Simulation summary

gas-phase formation of Al(CH3S)(CH3)2 and H2 from AlH(CH3)2 and CH3SH by protonolysis by ωB97M-V//ωB97X-D3(BJ) => κ_Eckart (highest TS, 100 °C) 1, κ_Eckart (highest TS, 200 °C) 1, κ_Eckart (highest TS, 300 °C) 1, κ_Eckart (highest TS, 400 °C) 1